{"formula": "strontium platinum gallium silicide Sr2Pt3GaSi4", "sg": "P-4m2, #115", "xc": "r2SCAN", "nearest-neighbour Pt–Si distance [Å]": 2.45, "nearest-neighbour Ga–Si distance [Å]": 2.55, "nearest-neighbour Sr–Si distance [Å]": 3.23}